Computed values

ZrBaCsF₇ (space group Cmcm, orthorhombic)
functional: HSE06
computed Eg^dir: 8.25 eV